Computed values

At the r²SCAN level, Ag2HgSiSeTe3(010) surface (No. 8) (4.4-Å-thick slab) shows a CBM depth below vacuum of 3.6 eV.
At the MACE-MPA-0 (machine-learned potential) level, SrCaCo4B4 (No. 22) shows an incompressibility of 134 GPa.
At the HISS level, Ba2ZrMoO6 (No. 139) shows a largest local spin magnetic moment μ_spin of 1.284 μ_B.
At the GGA-PBEsol level, the point defect Zn_In (3-fold site) in Ba3In5 (No. 194) (1/20 substitution) shows a substitution energy of 0.6 eV.
According to LDA, keatite (SiO2) (No. 96) (remark: doubtful: it includes the strain energy of another functional's geometry) has an enthalpy of formation of -3.1 eV/atom. When SiO2 (alpha quartz, P3121) is measured, the formation enthalpy is -910.94 kJ/mol.
According to GGA-PBEsol, Zr6In2N(111) surface (No. 225) (5.1-Å-thick slab) has a WF of 4.1 eV.
According to GGA-PBEsol, In2MnHf2S6 (C2/m) has an average volume per atom of 23 Å³ per atom.
At the LDA level, the (101) surface of MgY5Sc4 (P4/mmm) (10.2 Å film) (remark: doubtful: it includes the strain energy of another functional's geometry) shows an E_surf of 1.2 J/m^2.
At the HSE level, the (100) surface of BaY2NiO5 (Immm) (3.7 Å film) (remark: not the ground state) shows a largest local spin magnetic moment μ_spin of 1.686 μ_B.
According to N12-SX, HgZn2S3(100) surface (No. 44) (3.9-Å-thick slab) has an ionization potential (IP) of 6.4 eV.
According to HSE, MgHg3ZnTe5(11-20) surface (No. 160) (4.5-Å-thick slab) has an E_surf of 0.1 J/m^2.
At the GGA-PBEsol level, the (0001) surface of MnIr2Al4 (R-3m) (13.4 Å film) shows a density of states N(E) averaged over approximately E_F ± 0.2 eV of 0.493 states/eV per atom, a spin polarization P close to the Fermi level of -43.52 % and a largest local spin magnetic moment μ_spin of 3.034 μ_B.
At the r²SCAN level, Ta6Nb5 (No. 12) shows a unit-cell parameter a of 13.67 angstrom, a b-axis lattice constant of 4.683 angstrom and a lattice constant c of 7.175 angstrom.
At the HSE level, the point defect Ag_i[0] in Mg4La5Ag (No. 123) (40-atom supercell) shows a density of states N(E) averaged over approximately E_F ± 0.4 eV of 0.812 states/eV per atom.
At the GGA-PBEsol level, the point defect As_Sb[0] (site 2 of 5) in In6AsSb5 (No. 99) (24-atom supercell) shows a density of states N(E) averaged over approximately E_F ± 0.4 eV of 0.424 states/eV per atom.
According to TASK, SrMg2Y (No. 123) has a density of states N(E) averaged over approximately E_F ± 0.2 eV of 0.779 states/eV per atom and a mean Fermi velocity ⟨v_F⟩ of 4.005 10⁵ m/s.
At the HSE12 level, BaPtTe(11-20) surface (No. 194) (9.2-Å-thick slab) shows a theoretical E_g^dir of 0.493 eV.
According to HSE, Fe5Co (No. 164) (remark: doubtful: the cells may be in different spin or electronic states, so their differences needn't come from the stated change) has a density of states N(E) averaged over approximately E_F ± 0.4 eV of 0.860 states/eV per atom.
At the GGA-PBEsol level, AuSn3Sb (No. 1) shows a density of states N(E) averaged over approximately E_F ± 0.4 eV of 0.450 states/eV per atom.
At the GGA-PBEsol level, PdPt2CoNi (No. 99) shows a magnetization M of 0.7 Bohr magnetons per atom.
According to r²SCAN+SOC, the point defect P_Sb in SrCu2SnSb2 (No. 164) (1/8 substitution) has a substitution energy of -0.2 eV.
According to MACE-MPA-0+D3(BJ) (machine-learned potential), Li2SeO4 (P4122) has a modulus of rigidity (Hill average) of 44.32 GPa, a Young's modulus (Voigt–Reuss–Hill average) of 113.6 GPa, a C11 of 153.2 GPa, a C12 of 35.43 GPa, a C13 of 69.81 GPa and a C33 of 123.4 GPa.
At the GGA-PBEsol level, Ag2CoAlS4 (No. 5) shows a density of states N(E) averaged over approximately E_F ± 0.4 eV of 0.567 states/eV per atom, a spin polarization P close to the Fermi level of -1.60 % and a largest local spin magnetic moment μ_spin of 1.927 μ_B.
According to rev-vdW-DF2, RhNi4Cu15 (No. 123) (remark: doubtful: it includes the strain energy of another functional's geometry) has an enthalpy of formation of 0.0 eV/atom.